Q: What does rMS-RPBEl give for a neutral Bi monovacancy in Pt$_2$BiSb (space group P$\bar{6}$m2) (supercell of 32 atoms)?
A: The mean density of states in a window of roughly ±0.4 eV centred on E$_F$ is 0.506 states/eV per atom.

Task: estimate the TM result for Nb substituting for Ir in IrO$_2$ (space group P4$_2$/mnm) (1/8 substitution).
Answer: mean density of states in a window of roughly ±0.4 eV centred on E$_F$ 0.416 states/eV per atom

Q: What does LDA give for TaMoCN (space group P3m1)?
A: The mean density of states in a window of roughly ±0.4 eV centred on E$_F$ is 0.333 states/eV per atom.

Q: What does r²SCAN give for a neutral Nb-on-Mo antisite in Nb$_4$MoSi$_3$ (space group C2/c) (supercell of 32 atoms)?
A: The mean density of states in a window of roughly ±0.4 eV centred on E$_F$ is 0.542 states/eV per atom.

Task: estimate the r²SCAN result for Ta$_3$MoAsP$_3$ (space group Amm2).
Answer: mean density of states in a window of roughly ±0.4 eV centred on E$_F$ 0.318 states/eV per atom

Q: What does BEEF-vdW give for a neutral Mn-on-Fe antisite (next to 12 Ni) in MnFe$_3$Ni$_8$ (space group F222) (supercell of 36 atoms)?
A: The mean density of states in a window of roughly ±0.4 eV centred on E$_F$ is 1.001 states/eV per atom, the spin polarization near the Fermi level is -36.05 %, the net μ$_{spin}$ per cell is 48.5 μ_B and the maximum local spin moment is 3.203 μ_B.

Q: What does r2SCAN+D3(BJ)+SOC give for a neutral Pt monovacancy (site 4 of 4) in YSc$_2$Pt$_9$ (space group P4/mmm) (supercell of 24 atoms)?
A: The mean density of states in a window of roughly ±0.4 eV centred on E$_F$ is 0.599 states/eV per atom.

Q: What does r2SCAN+rVV10 give for Ru$_2$Cl$_5$I (space group Amm2)?
A: The mean density of states in a window of roughly ±0.4 eV centred on E$_F$ is 0.666 states/eV per atom.

Task: estimate the PBEsol result for Ca2Zn3Al (space group P63/mmc).
Answer: mean density of states in a window of roughly ±0.4 eV centred on E$_F$ 0.420 states/eV per atom

Task: estimate the HISS result for Zr substituting for Hf (next to 9 Au and 1 Pd) in Hf$_2$PdAu$_3$ (space group P4mm) (1/8 substitution).
Answer: mean density of states in a window of roughly ±0.4 eV centred on E$_F$ 0.182 states/eV per atom

Task: estimate the HISS result for Ag$_7$CuAu (space group Cm).
Answer: mean density of states in a window of roughly ±0.4 eV centred on E$_F$ 0.211 states/eV per atom and alloy formation enthalpy from the C2/m parent compounds Ag$_7$Cu$_2$ and Ag$_7$Au$_2$ -3.948 meV per atom

Task: estimate the r2SCAN+rVV10 result for V6RhGa (space group Pm-3).
Answer: mean density of states in a window of roughly ±0.4 eV centred on E$_F$ 1.006 states/eV per atom

Q: What does PBEsol give for Ti substituting for Zr in Zr$_2$V$_3$Mn (space group R$\bar{3}$m) (1/8 substitution)?
A: The mean density of states in a window of roughly ±0.4 eV centred on E$_F$ is 1.132 states/eV per atom.

Task: estimate the r2SCAN+SOC result for Sc substituting for Y in Y$_2$Rh$_2$In (space group C2/m) (1/12 substitution).
Answer: mean density of states in a window of roughly ±0.4 eV centred on E$_F$ 0.605 states/eV per atom

Q: What does r2SCAN+D3(BJ)-ATM+SOC give for a neutral interstitial N atom in Sc$_2$Ag$_3$ (space group I4/mmm) (supercell of 25 atoms)?
A: The mean density of states in a window of roughly ±0.4 eV centred on E$_F$ is 0.591 states/eV per atom.

Q: What does rVV10 give for Cl substituting for Se (site 1 of 3) in Nb2W2S5Se3 (space group P1) (1 in 6)?
A: The mean density of states in a window of roughly ±0.4 eV centred on E$_F$ is 0.448 states/eV per atom.

Q: What does r²SCAN give for Al substituting for Co (site 3 of 4) in Fe$_6$Co$_4$PtNi (space group P4mm) (12.5% Al-doped)?
A: The mean density of states in a window of roughly ±0.4 eV centred on E$_F$ is 0.599 states/eV per atom, the spin polarization near the Fermi level is -55.61 %, the net μ$_{spin}$ per cell is 50.9 μ_B and the maximum local spin moment is 3.263 μ_B.

Q: What does HSE06 give for Cd substituting for In in Ag$_5$In (space group R32) (1/4 substitution)?
A: The mean density of states in a window of roughly ±0.4 eV centred on E$_F$ is 0.222 states/eV per atom.

Q: What does mBEEF give for LaCr2Si2C (space group P4/mmm)?
A: The mean density of states in a window of roughly ±0.4 eV centred on E$_F$ is 0.511 states/eV per atom, the spin polarization near the Fermi level is -8.16 % and the maximum local spin moment is 1.481 μ_B.

Task: estimate the r2SCAN+SOC result for Ta3NbC4 (space group R-3m).
Answer: mean density of states in a window of roughly ±0.4 eV centred on E$_F$ 0.314 states/eV per atom

Q: What does AM05 give for a neutral Ni-on-Co antisite in MoCoNi$_2$Si$_5$ (space group I$\bar{4}$m2) (supercell of 45 atoms)?
A: The mean density of states in a window of roughly ±0.4 eV centred on E$_F$ is 0.459 states/eV per atom.

Task: estimate the vdW-DF2 result for a neutral La monovacancy in La$_2$Rh$_3$PtP$_4$ (space group C222) (supercell of 30 atoms).
Answer: mean density of states in a window of roughly ±0.4 eV centred on E$_F$ 0.564 states/eV per atom

Task: estimate the BEEF-vdW result for NbMo3Se4Te4 (space group P3m1).
Answer: mean density of states in a window of roughly ±0.4 eV centred on E$_F$ 0.346 states/eV per atom

Q: What does HSE06 give for Se substituting for Te (site 1 of 3) in Sn5Te6 (space group C2/m) (1 in 18)?
A: The mean density of states in a window of roughly ±0.4 eV centred on E$_F$ is 0.442 states/eV per atom.

Task: estimate the optB88-vdW result for Se substituting for P in Y$_8$ZnP$_3$Te$_4$ (space group R$\bar{3}$m) (1/6 substitution).
Answer: mean density of states in a window of roughly ±0.4 eV centred on E$_F$ 0.444 states/eV per atom

Task: estimate the HSE06 result for MgPd5Te (space group P4/mmm).
Answer: mean density of states in a window of roughly ±0.4 eV centred on E$_F$ 0.222 states/eV per atom

Task: estimate the HSE06+D3(BJ) result for NbSnTe$_2$SSe (space group Pm).
Answer: mean density of states in a window of roughly ±0.4 eV centred on E$_F$ 0.272 states/eV per atom

Task: estimate the BLYP result for Sc substituting for Hf in HfNiCuIn (space group F-43m) (1 in 8) (remark: doubtful: the average over energy may be far from the value at the Fermi level itself, and can even change the other way).
Answer: mean density of states in a window of roughly ±0.4 eV centred on E$_F$ 0.476 states/eV per atom

Task: estimate the PBEsol result for Sn substituting for Nb in NbMoN (space group P3m1) (1/9 substitution).
Answer: mean density of states in a window of roughly ±0.4 eV centred on E$_F$ 0.599 states/eV per atom

Task: estimate the HISS result for a neutral Al-on-Mo antisite (next to 9 Al and 3 Co) in Mo2CoAl9 (space group P1) (36-atom cell).
Answer: mean density of states in a window of roughly ±0.4 eV centred on E$_F$ 0.136 states/eV per atom, spin polarization near the Fermi level 10.70 %, net μ$_{spin}$ per cell 4.916 μ_B and maximum local spin moment 1.759 μ_B

Task: estimate the HSEsol result for Au.
Answer: mean density of states in a window of roughly ±0.4 eV centred on E$_F$ 0.234 states/eV per atom

Task: estimate the PBEsol result for Mg$_2$LaPt$_2$ (space group Fmmm).
Answer: mean density of states in a window of roughly ±0.4 eV centred on E$_F$ 0.488 states/eV per atom, Hill shear modulus 23.09 GPa, isotropic Young's modulus in the Voigt–Reuss–Hill (VRH) scheme 63.94 GPa, Voigt-Reuss-Hill Poisson ratio ν$_{VRH}$ 0.384, polycrystalline longitudinal sound velocity 3.642 km s⁻¹ and shear sound speed (polycrystalline) 1.578 km s⁻¹